HfSSe, sheet
functional: HSE06+SOC
remark: doubtful
IP: 6.17 eV

Sb2SSeTe, sheet
functional: PBEsol
remark: doubtful
IP: 5.84 eV

Sn3ZnO4, sheet
functional: r²SCAN+rVV10
remark: doubtful
IP: 5.65 eV

InScSe₃, free-standing 2D crystal
functional: PBEsol
remark: doubtful
IP: 5.92 eV

PtSSe, free-standing 2D crystal
functional: LDA
IP: 6.06 eV

CPH₆F, free-standing 2D crystal
functional: LDA
remark: doubtful
IP: 6.72 eV

SnSe, free-standing 2D crystal
functional: HSE03
IP: 4.28 eV

Sc₂Se₂Te, free-standing 2D crystal, biaxial in-plane strain ε = +0.75%
functional: HSE03
remark: doubtful
IP: 5.83 eV

InSe, free-standing 2D crystal
functional: rSCAN
IP: 6.26 eV

SnNBr, free-standing 2D crystal
functional: r²SCAN
IP: 6.58 eV

NbWReS₆, free-standing 2D crystal, uniaxial strain of -0.5% in the sheet plane, transverse to the shortest primitive vector
functional: HSE06@PBE
IP: 5.96 eV

Sn₃ICl₅, free-standing 2D crystal
functional: HSE06@PBE
remark: doubtful
IP: 6.86 eV